Calculated properties

At the r2SCAN shifted to the HSE06 gap level, SrTa2O6 (space group Pnma, orthorhombic) shows an onset of direct absorption at 1 per μm of 5.13 eV, a calculated onset above band gap of 0.27 eV, an onset of direct absorption at 10 per μm of 5.27 eV, a direct absorption at 589 nm of 0.00 per μm and an efficiency of an ideal solar cell 0.5 μm thick by direct absorption of 0.0 %.
At the r2SCAN shifted to the HSE06 gap level, NaBH4 (space group Pnma, orthorhombic) shows an onset of direct absorption at 1 per μm of 8.16 eV, a calculated onset above band gap of 0.31 eV, an onset of direct absorption at 10 per μm of 8.40 eV, a direct absorption at 589 nm of 0.00 per μm and an efficiency of an ideal solar cell 0.5 μm thick by direct absorption of 0.0 %.
At the r2SCAN shifted to the HSE06 gap level, Al2(Se2O5)(SeO3)2 (space group Pc, monoclinic) shows an onset of direct absorption at 1 per μm of 4.75 eV, a calculated onset above band gap of 0.04 eV, an onset of direct absorption at 10 per μm of 4.89 eV, a direct absorption at 589 nm of 0.00 per μm and an efficiency of an ideal solar cell 0.5 μm thick by direct absorption of 0.0 %.
At the r2SCAN+rVV10 shifted to the HSE06 gap level, C15H24Cl2FeN24O8 (space group R3) shows an onset of direct absorption at 1 per μm of 4.27 eV, a calculated onset above band gap of 0.00 eV, an onset of direct absorption at 10 per μm of 4.31 eV, a direct absorption at 589 nm of 0.00 per μm and an efficiency of an ideal solar cell 0.5 μm thick by direct absorption of 0.0 %.